First-principles data

At the r2SCAN+rVV10 level, a monolayer of SnS-type SnGeSe2 whose upper sublayer holds Ge and Se and whose lower sublayer holds Sn and Se (coherent polarization switching at fixed lattice, s = path length over all atoms) (remark: not checked against measurements) shows a polar displacement of the metals along the armchair axis at s = 1.5 Å of -0.26 Å, a polar displacement of the metals along the armchair axis at s = 1.68 Å of -0.39 Å and a polar displacement of the metals along the armchair axis at s = 1.87 Å of -0.50 Å.